We ran r2SCAN on ZnAs (space group Cm) and found that its bare plasma frequency ω_pl is 1.70 eV, its RMS Fermi velocity is 4.98 ×10⁵ m/s, its ρλ is 97.1 ×10⁻¹⁶ Ω m², its smallest principal plasma frequency is 0.80 eV, its highest plasma frequency ω_p in any direction is 2.34 eV and its resistivity–mean free path product along the best axis is 65.7 ×10⁻¹⁶ Ω m². When double perovskite MoCoBa2O6 is calculated with HSE06, the theoretical band gap is 2.77 eV. We ran r2SCAN on Cu2BS3 (space group Cmc21, #36) and found that its nearest-neighbour bond length d(B–S) is 1.91 Å and its nearest-neighbour bond length d(Cu–S) is 2.23 Å. When Al2RbCsF8 (space group R-3, #148) is calculated with r2SCAN, the formation enthalpy is -3.54 eV/atom.